Relaxed structures from a DFT study of Mn substituting for Ni at the Σ7 (321)[-111] symmetric tilt grain boundary in CsCl-type NiAl

They can include metastable forms and reference structures, such as a clean host or a free molecule. Learned potentials proposed many of the starting structures, and made any amorphous part.

A bicrystal and its third vector (Al102MnNi101, net moment 3.9 μB), relaxed in r2SCAN:
204
Lattice="8.267 -6.1864 0.0047 6.6136 6.1864 -0.0063 -0.0028 -0.0239 26.5317" pbc="T T T"
Ni 4.894 -1.067 0.627
Ni 9.854 -1.065 0.627
Al 2.418 -1.024 0.628
Al 7.379 -1.023 0.632
Al 12.339 -1.021 0.629
Ni 6.546 5.122 0.618
Al 7.401 -4.945 1.094
Al 4.095 1.24 1.08
Al 9.055 1.24 1.084
Ni 1.612 1.285 1.189
Ni 6.57 1.285 1.192
Ni 11.531 1.285 1.197
Ni 6.436 -2.781 2.082
Ni 11.397 -2.782 2.078
Al 4 -2.747 2.145
Al 8.961 -2.745 2.148
Al 5.654 3.44 2.135
Ni 8.09 3.403 2.068
Al 0.771 -0.503 2.801
Ni 3.266 -0.471 2.779
Al 5.731 -0.503 2.806
Ni 8.227 -0.472 2.783
Al 10.691 -0.504 2.806
Ni 13.188 -0.474 2.781
Ni 8.146 -4.515 3.534
Ni 4.841 1.674 3.527
Ni 9.803 1.67 3.531
Al 2.374 1.669 3.554
Al 7.334 1.67 3.555
Al 12.295 1.669 3.561
Al 7.346 -2.29 4.33
Al 12.307 -2.289 4.324
Al 8.999 3.895 4.316
Ni 4.878 -2.297 4.37
Ni 9.841 -2.299 4.375
Ni 6.537 3.889 4.355
Ni 1.581 -0.089 5.074
Al 4.057 -0.082 5.097
Ni 6.54 -0.082 5.082
Al 9.015 -0.085 5.098
Ni 11.5 -0.087 5.084
Al 13.977 -0.084 5.099
Ni 6.531 -4.064 5.874
Al 9.004 -4.08 5.86
Ni 3.224 2.127 5.855
Al 5.702 2.116 5.864
Ni 8.182 2.122 5.859
Al 10.66 2.11 5.862
Ni 3.247 -1.874 6.612
Ni 8.216 -1.871 6.624
Al 5.724 -1.848 6.637
Ni 4.892 4.324 6.606
Al 7.37 4.331 6.632
Al 10.685 -1.848 6.656
Al 2.373 0.351 7.343
Ni 8.147 -5.841 7.413
Ni 9.792 0.346 7.391
Ni 4.841 0.35 7.398
Al 7.333 0.356 7.357
Al 12.289 0.351 7.359
Al 4.05 2.566 8.139
Ni 4.886 -3.577 8.192
Al 7.364 -3.626 8.167
Ni 9.83 -3.606 8.172
Ni 6.537 2.593 8.207
Al 9.006 2.56 8.157
Ni 6.613 -1.435 8.906
Al 5.738 4.786 8.94
Ni 8.265 4.762 8.897
Al 4.092 -1.393 8.959
Al 9.059 -1.403 8.977
Ni 11.564 -1.414 8.99
Al 5.662 0.716 9.639
Ni 3.13 0.773 9.599
Ni 8.088 0.75 9.628
Al 10.613 0.784 9.605
Ni 13.049 0.798 9.609
Al 8.969 -5.462 9.652
Al 10.715 -3.145 10.444
Ni 4.916 2.989 10.398
Ni 9.887 3.072 10.424
Al 5.733 -3.058 10.503
Ni 8.238 -3.134 10.462
Al 7.374 3.177 10.517
Al 2.497 -1.012 11.432
Al 7.383 -1.014 11.42
Al 12.599 -1.038 11.407
Al 4.07 1.196 11.749
Ni 11.512 1.205 11.726
Ni 6.539 1.263 11.739
Al 8.984 1.307 11.729
Al 7.393 -4.978 11.752
Mn 10.076 -0.933 11.813
Ni 1.608 1.248 11.75
Ni 5.028 -0.968 11.971
Ni 6.76 5.266 12.082
Al 4.081 -2.984 12.799
Ni 6.589 -2.988 12.824
Al 9.01 -3.015 12.844
Ni 11.544 -2.936 12.782
Al 5.732 3.223 12.797
Ni 8.259 3.241 12.85
Ni 8.318 -5.161 13.918
Al 2.53 0.983 13.892
Ni 5.019 1.027 13.893
Al 7.492 0.981 13.88
Ni 9.968 0.978 13.857
Al 12.443 0.975 13.881
Al 5.815 -1.28 14.392
Al 7.472 4.908 14.444
Ni 3.341 -1.329 14.48
Ni 8.304 -1.316 14.478
Al 10.777 -1.309 14.465
Ni 13.258 -1.314 14.475
Ni 3.481 2.728 15.348
Ni 6.78 -3.451 15.352
Al 9.214 -3.486 15.447
Al 5.914 2.704 15.42
Ni 8.438 2.727 15.357
Al 10.867 2.694 15.411
Ni 1.696 0.442 16.07
Ni 6.656 0.436 16.053
Ni 11.614 0.44 16.059
Al 4.187 0.459 16.077
Al 9.148 0.459 16.075
Al 14.101 0.463 16.089
Al 2.579 -1.715 16.845
Ni 5.069 -1.719 16.815
Al 7.536 -1.714 16.845
Ni 10.028 -1.72 16.846
Al 12.498 -1.714 16.847
Ni 6.72 4.469 16.834
Al 5.874 -3.937 17.609
Al 2.573 2.248 17.611
Al 7.53 2.245 17.605
Ni 5.038 2.253 17.648
Ni 9.995 2.251 17.643
Ni 8.337 -3.931 17.664
Al 0.899 0.041 18.383
Ni 3.375 0.042 18.356
Al 5.859 0.038 18.372
Ni 8.335 0.04 18.356
Al 10.82 0.041 18.38
Ni 13.299 0.043 18.365
Ni 8.345 4.018 19.145
Al 4.214 -2.155 19.15
Ni 6.69 -2.168 19.151
Al 9.172 -2.154 19.164
Ni 11.65 -2.168 19.154
Al 5.866 4.031 19.153
Al 7.498 -4.378 19.934
Ni 9.971 -4.36 19.907
Al 4.193 1.806 19.923
Ni 6.664 1.823 19.894
Al 9.153 1.806 19.92
Ni 11.624 1.828 19.894
Al 2.584 -0.397 20.641
Al 7.543 -0.398 20.641
Al 12.503 -0.396 20.643
Ni 5.077 -0.387 20.689
Ni 10.037 -0.384 20.697
Ni 6.731 5.802 20.691
Al 5.864 -2.604 21.441
Al 10.824 -2.603 21.443
Al 7.516 3.582 21.434
Ni 8.345 -2.644 21.489
Ni 5.036 3.541 21.476
Ni 9.996 3.543 21.473
Ni 6.609 -4.804 22.209
Ni 3.303 1.381 22.206
Ni 8.263 1.381 22.199
Al 9.128 -4.836 22.266
Al 5.821 1.348 22.257
Al 10.782 1.352 22.256
Ni 1.832 -0.824 22.892
Al 4.254 -0.778 22.923
Ni 6.793 -0.826 22.894
Al 9.214 -0.773 22.929
Ni 11.752 -0.822 22.894
Al 5.906 5.411 22.921
Ni 4.992 -3.074 23.707
Ni 9.951 -3.072 23.707
Ni 6.644 3.112 23.699
Al 7.476 -3.171 23.781
Al 4.168 3.019 23.77
Al 9.129 3.018 23.769
Al 2.437 0.975 24.71
Al 7.402 0.974 24.703
Al 12.362 0.975 24.705
Ni 3.349 -1.293 25.018
Ni 8.308 -1.293 25.022
Ni 13.268 -1.294 25.019
Al 5.835 -1.246 25.018
Al 10.796 -1.246 25.018
Al 7.489 4.938 25.01
Ni 4.837 0.912 25.135
Ni 9.798 0.91 25.147
Ni 8.144 -5.278 25.167
Al 5.815 2.896 26.047
Al 10.774 2.897 26.048
Ni 6.592 -3.257 26.089
Al 9.121 -3.287 26.056
Ni 3.287 2.929 26.08
Ni 8.246 2.927 26.079
